First-principles data

formula	symmetry	method	bulk modulus [GPa]
BaB₅O₇F₃	Cmc2₁	r2SCAN meta-GGA	32